Computed values

According to HSE06 + spin-orbit coupling, holes in WSe2 in P-6m2 has a S at carrier concentration 1e+18 cm⁻³ and T = 600 K of 608 μV/K, a S at carrier concentration 1e+19 cm⁻³ and T = 600 K of 410 μV/K, a S at carrier concentration 1e+20 cm⁻³ and T = 600 K of 217 μV/K and a S at carrier concentration 1e+21 cm⁻³ and T = 600 K of 64 μV/K.
According to r²SCAN, ordered Cd0.2Zn0.8Se0.8S0.2 in Imm2 has a rate of change of band-gap energy with temperature at room temperature of -0.45 meV/K, an energy gap shift due to zero-point motion of -87 meV, an Eg(300 K) − Eg(static lattice) of -184 meV, a change in band gap from 0 to 300 K of -97 meV and an average electronic dielectric constant of 6.20.
At the PBEsol + spin-orbit coupling level, hafnium selenide (Hf2Se) in P63/mmc shows a λep of 0.24, a percentage of the electron-phonon coupling constant λ from the three lowest branches of 42 %, a superconducting transition temperature of 0.00 K, a Tc (anisotropic) of 0.00 K, a Sommerfeld constant γ including the electron-phonon factor (1 + λ) of 3.3 mJ/(K² mol of formula units) and a spin-summed density of states at the Fermi energy of 0.38 per eV per atom.
At the r²SCAN and HSE06 level, MnNdPO in P4/nmm shows an εs of 19.